- loss of N2 from gas-phase Ni(CO)(N2)⁺ to form Ni(CO)⁺: ωB97M-V//ωB97X-D3(BJ) (remark: not checked against measurements; unsure, as CCSD(T) disagrees; the double hybrid and the other functionals disagree) dissociation energy (T = 0 K) 1.11 eV
- the intermediate in the aqueous cleavage of the Nb-N bond of NbO(OH)2-NHNbO(OH)2 (a cluster model of the oxidised surface of a nitride of Nb) by HCl, 3 further explicit waters, etchant at 1 mol/L, its parts already together, a path on which the metal first binds the new group; at this point: with the bond whole and a new group other than water on the metal: ωB97M-V/SMD//B3LYP-D4 Wiberg bond index of the Nb–N bond to the leaving group 0.40, IAO charge on the central Nb atom 1.70 e, charge of the departing N atom in the intrinsic atomic orbital basis -0.96 e, Wiberg index of the Nb–Cl bond just formed 0.57
- amorphous SiO2 with 4.1 OH per nm², reaction Mo(CO)6 → Mo(CO)5* + CO at a full inhibitor layer of butylphosphonic acid (bound by BuPO3H2 + OH* → PC4H10O3* + H2O; 3.4 per nm²), less one molecule per cell,, 1.45 nm² cell: optB88-vdW//r2SCAN+rVV10 (remark: not checked against measurements; from a constrained structure, not a true saddle; one patch of a glass that a learned potential made; the slab has a lower form) ΔE‡ relative to the separated reactants 1.14 eV, barrier height measured from the adsorbed state 2.40 eV, ETS(inhibited) − ETS(uninhibited), each at its best site 1.00 eV
- anatase-type TiO2 with Ti-site co-doping by 1 Mg and 2 Ta per 16 formula units, most stable configuration found, fully relaxed cell: DFT (LDA) (remark: the same calculation in r2SCAN+rVV10 missed its lab check; the rutile cell can't hold a distortion that may lower it; these methods wrongly put other TiO2 phases below rutile) total energy referenced to the rutile polymorph -19.4 meV per formula unit
- ζ-Nb2O5, Zr dopant on a Nb site: DFT (r2SCAN) (remark: this charge state isn't settled) zirconium Bader net charge at a total defect charge of +1 2.68 e, zirconium Bader net charge at a total defect charge of -1 2.70 e
- sublimation 1/2 Sn2(NEt2)2(Me)4Cl2(s) → SnC6ClH16N(g), crystalline molecular solid, C2/c symmetry, primitive-cell Z = 4: r2SCAN+rVV10//rev-vdW-DF2 (remark: the same calculation in rev-vdW-DF2 missed its lab check on differences between like compounds) electronic energy change on sublimation (no vibrational terms) 114.8 kJ mol⁻¹, enthalpy of sublimation at 298 K, estimated as the static sublimation energy minus 2RT 109.9 kJ mol⁻¹
- tetragonal P42/nmc ZrO2 with Y substituting 6.25% of the cation sites and charge-compensating vacancies on 1.56% of the O sites, on a (001) polar-phase template at +2% epitaxial strain, in its own energetically favored orientation, one Zr30Y2O63 quasirandom configuration: r2SCAN+rVV10 (remark: the tetragonal cell is distorted, and is tetragonal only on average) average Born effective charge of Y 3.98 e, average Born effective charge of Zr 5.30 e, average Born effective charge of O -2.65 e
- AlRu [#221], isolated [110] wire in vacuum, 0.49 nm in diameter,, periodic Al3Ru3 cell of 6 atoms, competing spin-polarized solution, site moments reaching 0.11 μ_B and adding up to 0.21 μ_B per cell: RPBE on rescaled r2SCAN geometries (remark: partly reconstructed from the ideal cut; functionals differ widely on its moments; its moments gain little, and may vanish with more k-points) energy per 6-atom cell relative to the spin state with moments of up to 0.12 μB summing to 0.2 μB 0.004 eV
- β-Ga2O3, C–Ge defect pair (C_O–Ge_Ga), q = -1, sites: O (4 Ga at 1.87–2.07 Å) and Ga (4 O at 1.84–1.87 Å): DFT (r2SCAN) mean Bader charge per atom for 2 O atoms lying 2.3 Å from the defect center -1.30 e, net Bader charge of one oxygen atom located 2.4 Å from the centre of the defect -1.31 e, net Bader charge of one gallium atom located 2.5 Å from the centre of the defect 1.81 e, mean Bader charge per atom for 2 Ga atoms lying 2.6 Å from the defect center 1.84 e, mean Bader charge per atom for 2 O atoms lying 3.0 Å from the defect center -1.31 e, mean Bader charge per atom for 2 O atoms lying 3.1 Å from the defect center -1.30 e
- indium gallium oxide (amorphous, 1 In per 5 Ga), O atom (bonded to 3 Ga; 2.65 Å from the defect) at an O vacancy holding two H (charge +2; as one H on metal and a hydroxyl; the missing O was bonded to 1 In and 3 Ga; nearest metals Ga at 1.9 Å, Ga at 2.2 Å, Ga at 2.3 Å, In at 2.5 Å and Ga at 3.6 Å): LAK on r2SCAN geometries (remark: such values missed their lab check; a learned potential made the glass) ¹⁷O NMR quadrupolar coupling parameter C_Q 5.25 MHz
- AlMe3 adsorbed on bare amorphous HfO2, coverage 0.84 per nm², intact: HSE06-D3//r2SCAN+rVV10 (remark: not checked against measurements; one small patch, and a learned potential made the glass) adsorption energy with respect to half a free trimethylaluminium dimer -2.06 eV
- gas-phase dissociative electron attachment e⁻ + GeEtCl → GeEt⁻ + Cl: r2SCAN-D4//ωB97X-D3(BJ) (remark: not checked against measurements) thermodynamic threshold (T = 0 K) 3.17 eV
- the reaction ZnCl2* → ZnCl* + Cl* on Rh(111) precovered with 11.9 Zn per nm², 1.01 nm² cell: RPBE//rev-vdW-DF2 (remark: this method puts whole depositions too far uphill; the surface itself rearranges; an adsorbed state may be short-lived; the layer rearranges into a higher form than its reference, and a lower one may exist) ΔE_rxn (species adsorbed separately) -0.14 eV
- OH-terminated amorphous TiO2 (4.1 OH nm⁻²), reaction O-H* + Ru(tmm)(CO)3 → O-Ru(CO)3(tmm·H)* (Ru(tmm)(CO)3 = tricarbonyl(trimethylenemethane)ruthenium) at a full inhibitor layer of pyridine (bound by pyridine + H* → C5H6N*; 1.4 per nm²), less one molecule per cell,, 1.46 nm² surface unit cell, gas-phase pressure of 10 Pa: transition-state theory on HSE06-D3(BJ)//r2SCAN+rVV10 (remark: not checked against measurements; one patch of a glass that a learned potential made; the product can fall back, so it assumes a further step that takes 1 s; with estimated vibrations) log10(r_net / s⁻¹) per site at 150 °C, competing reactions neglected -4.2, log10(r_net / s⁻¹) per site at 250 °C, competing reactions neglected -5.8, log10(r_net / s⁻¹) per site at 350 °C, competing reactions neglected -7.1
- vacancy-compensated Sc-doped ZrO2 in the antipolar Pbca structure, 12.5% Sc on cation sites, 3.12% V_O on O sites, no applied stress, one SQS realization with cell contents Zr28Sc4O62: HSE06 on r2SCAN+rVV10 geometries (remark: not checked against measurements; the polar phase is strongly distorted) offset of the highest occupied level from that of the polar Pca2_1 phase, aligned at the anions -0.10 eV, conduction-band offset relative to the polar Pca21 phase (anion-aligned) -0.07 eV
- solid Zr(C5Me5)(BH4)3, molecular crystal, space group P-1, 2 formula units per primitive cell: r2SCAN+rVV10//rev-vdW-DF2 (remark: the same calculation in rev-vdW-DF2 missed its lab check on differences between like compounds) electronic energy change on sublimation (no vibrational terms) 104.2 kJ mol⁻¹, enthalpy of sublimation at 298 K, estimated as the static sublimation energy minus 2RT 99.3 kJ mol⁻¹
- AlCl3 on unpassivated, bare Mo(110), not dissociated, surface concentration 0.89E14 cm-2: r2SCAN+rVV10 (remark: at best metastable, as a reacted form is lower in r2SCAN+rVV10) adsorption-induced deformation energy of the surface 0.19 eV, adsorbate strain energy (distortion/interaction analysis) 2.13 eV, interaction energy of adsorbate and substrate frozen in their adsorbed geometries -5.07 eV, non-local van der Waals contribution to the adsorption energy -0.48 eV, change in zero-point energy upon adsorption 0.00 eV, top harmonic vibrational wavenumber of the adsorbate 532 cm⁻¹
- ZnO(10-10)-supported Rh_5 (clean surface, wurtzite phase), most stable three-dimensional or standing geometry: r2SCAN+rVV10 minimum Rh-Rh interatomic distance in the cluster 2.37 Å, d_min(O_surf) 2.22 Å, net Bader charge of the cluster 0.35 e, net Hirshfeld spin moment of the cluster 5.0 Bohr magnetons, E_adh, frozen free-cluster reference (positive = bound) 6.12 eV
- HfO4Zr [#7], Ag dopant on a Hf site, ordered phase of the alloy, minimum-energy defect configuration at each q: DFT (r2SCAN) (remark: not checked against measurements) relaxation volume in charge state -2 with the Fermi level at the valence band maximum 6.4 Å³, charge-state -2 relaxation volume, Fermi level pinned to the conduction band edge 2.2 Å³
- the reaction Ir(hfac)(CO)2* → Ir(CO)2* + hfac* on Ir(211), hfac: hexafluoroacetylacetonate: r2SCAN+rVV10//rev-vdW-DF2 (remark: this method puts whole depositions too far uphill) ΔE_rxn (species adsorbed separately) -0.79 eV
- gaseous SnH2(NMe2)2, name: bis(dimethylamido)dihydridotin: ωB97M-V//ωB97X-D3(BJ) (remark: the ion is at best metastable) Sn 5p component of the MO hosting the attached electron after geometry relaxation of the anion 39 %, H 1s component of the MO hosting the attached electron after geometry relaxation of the anion 19 %, N 2p component of the MO hosting the attached electron after geometry relaxation of the anion 19 %, Sn 5s component of the MO hosting the attached electron after geometry relaxation of the anion 15 %, weight of the relaxed anion's excess-electron orbital outside the span of the occupied free-atom shells 5 %, RMS radius of the excess-electron orbital in the relaxed anion 2.3 Å
- H-transfer step from adsorbed CH3C(N)NCHO to the Cu(111) surface, CH3C(N)NCHO* → CH3C(N)NCO* + H*: rev-vdW-DF2 (remark: this method missed its lab check) reaction barrier measured from the adsorbed reactant 1.11 eV
- PtSi [#62], isolated 1.12 nm thick (100) slab, 16 atomic layers, Si termination top and bottom, bulk-truncated d12(Si–Pt) = 0.96 Å: RPBE on rescaled r2SCAN geometries Fermi-level DOS per atom 0.231 states/(eV atom)
- InGaZnO4 (amorphous, low density, 5.24 g/cm³), Ga atom (neighbours O at 1.81, 1.91 and 1.92 Å; nearest metal Zn at 2.75 Å; 1.82 Å from the defect) with the most spin in its sphere at an O vacancy (charge +1; the missing O was bonded to 2 Ga and 1 Zn; nearest metals Ga at 1.8 Å, Ga at 1.8 Å, Zn at 2.1 Å, Zn at 2.9 Å and Zn at 3.6 Å): HSE06 on r2SCAN geometries (remark: a learned potential made the glass; the structure isn't a minimum in HSE06; this form is never the stable one in HSE06) s-channel spin population in the atom's projector augmented-wave sphere 0.136 electrons, α minus β p-electron population in the atom's PAW sphere 0.127 electrons, d component of the site-projected spin magnetisation (PAW sphere) 0.006 electrons